First-principles data

## an O vacancy with 2 N in place of 2 O beside it near the interface of amorphous La2O3 on amorphous SiO2, 0.5 Å into the amorphous La2O3 from interface 1
hybrid DFT (HSE06) results
remark: one site in one model; this method missed its lab check
isotropic Si-29 hyperfine coupling of the atom with the most spin (charge state -1): -349.4 MHz

## V_O near an interface of Hf0.5Zr0.5O2/SiO2/Si(001), 2.2 Å into amorphous SiO2 from interface 4, the lower (001) face of Si against SiO2, site bonded to 2 Si
hybrid DFT (HSE06) results
remark: one site in one model; this method missed its lab check
isotropic Si-29 hyperfine coupling of the atom with the most spin (charge state +1): -1209.6 MHz

## an O vacancy near the interface of SiO2 on the polar faces of 4H-SiC (model 3), 2.7 Å into the amorphous SiO2 from interface 1, the Si face, (0001), of 4H-SiC against SiO2, at a site bonded to 2 Si
hybrid DFT (HSE06) results
remark: one site in one model; this method missed its lab check
isotropic Si-29 hyperfine coupling of the atom with the most spin (charge state +1): -1269.6 MHz

## interstitial H near the interface of nitrided SiO2 on Si(110), 9.4 Å into the Si from interface 1, bonded to 2 Si at charge +1, bonded to 1 Si at charge -1
hybrid DFT (HSE06) results
remark: one site in one model; this method missed its lab check
isotropic Si-29 hyperfine coupling of the atom with the most spin (charge state 0): -128.3 MHz

## an O vacancy with added H near the interface of SiO2 on the polar faces of GaN, 5.8 Å into the amorphous SiO2 from interface 1, the Ga face, (0001), of GaN against SiO2
hybrid DFT (HSE06) results
remark: one site in one model; this method missed its lab check
isotropic Si-29 hyperfine coupling of the atom with the most spin (charge state 0): -1148.0 MHz

## Si vacancy containing added H near the interface of HfSiO4 with the (001) face of Si, 3.1 Å into the silicon from its upper (001) interface with HfSiO4 (interface 1)
hybrid DFT (HSE06) results
remark: one site in one model; this method missed its lab check
isotropic Si-29 hyperfine coupling of the atom with the most spin (charge state 0): -252.1 MHz

## an O vacancy near the interface of Al2SiO5 on GaN(0001), 1.5 Å into the amorphous Al2SiO5 from interface 2, the N face, (000-1), of GaN against Al2SiO5, at a site bonded to 2 Al + 1 Si
hybrid DFT (HSE06) results
remark: one site in one model; this method missed its lab check
isotropic Si-29 hyperfine coupling of the atom with the most spin (charge state +1): -370.2 MHz

## a Si vacancy near the interface of Al2O3 on Si(001), 0.4 Å into the Si from interface 2, the lower (001) face of Si against Al2O3, at a site bonded to 2 O + 2 Si
hybrid DFT (HSE06) results
remark: one site in one model; the carrier is trapped on other atoms nearby; its rebonding leaves an atom further out short of a bond; this method missed its lab check
isotropic Si-29 hyperfine coupling of the atom with the most spin (charge state +1): -199.8 MHz